hexagonal IrRhZn₄Si₂ [P6̄m2] | SOGGA | density of states within about 0.2 eV of the Fermi level 0.180 states/eV per atom
inverse Heusler Mn₂FeGa [F4̄3m], (110)-oriented surface, 4.0 Å slab | HSE06 hybrid DFT | density of states within about 0.2 eV of the Fermi level 0.308 states/eV per atom | spin polarisation near the Fermi level 22.37 % | largest spin moment on one atom 4.073 μB
tetragonal PtCu₃ [I4/mmm], (100)-oriented surface, 3.7 Å slab | r2SCAN+D3(BJ)+SOC (remark: doubtful) | density of states within about 0.2 eV of the Fermi level 0.477 states/eV per atom
monoclinic V₃Se₄ [C2/m], (110)-oriented surface, 16.0 Å slab | DFT (PBEsol) (remark: not the ground state) | density of states within about 0.2 eV of the Fermi level 0.591 states/eV per atom | spin polarisation near the Fermi level 38.32 % | largest spin moment on one atom 1.806 μB
orthorhombic Pt₂Cu [Cmcm], (001)-oriented surface, 9.7 Å slab | TM | density of states within about 0.2 eV of the Fermi level 1.026 states/eV per atom
monoclinic Ba₃Au₂Ge₄ [C2/m], (110)-oriented surface, 8.3 Å slab | HSE06 hybrid DFT | density of states within about 0.2 eV of the Fermi level 0.401 states/eV per atom
CaIn3Bi2 [C2/c], (001) surface, 13.2 Å film | WC | density of states within about 0.2 eV of the Fermi level 0.374 states/eV per atom
tetragonal CaLa₂Cu₂O₆ [I4/mmm], (101)-oriented surface, 3.7 Å slab | r2SCAN+D3(BJ) | density of states within about 0.2 eV of the Fermi level 0.421 states/eV per atom
PtPdTe₄, film with its surfaces parallel to the (110) planes, ~12 Å thick, indexed on the ordered crystal's axes | DFT (PBEsol) | density of states within about 0.2 eV of the Fermi level 0.499 states/eV per atom
orthorhombic Ti₃V [Cmcm], (010)-oriented surface, 8.4 Å slab | DFT (PBEsol) | density of states within about 0.2 eV of the Fermi level 1.577 states/eV per atom
hexagonal RhAl₆Ge₂ [P6̄2m], (101̄0)-oriented surface, 5.8 Å slab | DFT (PBEsol) | density of states within about 0.2 eV of the Fermi level 0.420 states/eV per atom
CrP₄, film with its surfaces parallel to the (001) planes, with a thickness of about 11 Å | vdW-DF-cx | density of states within about 0.2 eV of the Fermi level 0.349 states/eV per atom | spin polarisation near the Fermi level 13.39 % | largest spin moment on one atom 1.230 μB